Simulation summary

splitting of surface-bound HCOOH into surface-bound COOH and H on the rhodium (111) surface already carrying 1.9 ethylcyclopentadienyl ligands per square nanometer, lateral cell area: 1.57 nm² by optB88-vdW//rev-vdW-DF2 (remark: the same calculation in rev-vdW-DF2 missed its lab check on clean surfaces' barriers; any barrier to entering the layer is left out) → apparent activation barrier, referenced to the gas-phase reactant -0.23 eV